Within r²SCAN, the V_Ti–C complex in NTi [Fm-3m] (C next to 1 N, host N displaced off the lattice sites) (remark: not checked against measurements) is found to have a binding energy of interstitial carbon to the vacancy excluding ZPE (positive for attraction) of 1.20 eV and a binding energy E_b between the vacancy and the C interstitial (zero-point vibrations included, positive if binding is favourable) of 1.17 eV.

Within PBEsol on rescaled r²SCAN geometries, the V_N–C complex in NTa [P-62m] (C next to 5 Ta) (remark: not checked against measurements; the lowest interstitial has a host atom off its site, which may take a high barrier to reach; in the undisturbed crystal it would dissolve less, bind to vacancies much more strongly and perhaps move faster) is found to have a binding energy of interstitial carbon to the vacancy excluding ZPE (positive for attraction) of 4.28 eV and a zero-point-corrected vacancy binding energy E_bind of interstitial C (ZPE from r2SCAN, positive when binding is favorable) of 4.28 eV.

The V_Nb–C complex in NbSi2 [P6222] (C next to 4 Si) was studied in PBEsol on rescaled r²SCAN geometries (remark: not checked against measurements), where its binding energy of interstitial carbon to the vacancy excluding ZPE (positive for attraction) equals 0.88 eV and its zero-point-corrected vacancy binding energy E_bind of interstitial C (ZPE from r2SCAN, positive when binding is favorable) equals 0.87 eV.

Within r²SCAN, the C–vacancy complex in Ta [P42/mnm] (the lowest of the inequivalent Ta sites, C next to 7 Ta, host Ta displaced off the lattice sites) (remark: not checked against measurements; includes the vacancy's move to another kind of site) is found to have a binding energy of interstitial carbon to the vacancy excluding ZPE (positive for attraction) of 0.34 eV and a binding energy E_b between the vacancy and the C interstitial (zero-point vibrations included, positive if binding is favourable) of 0.34 eV.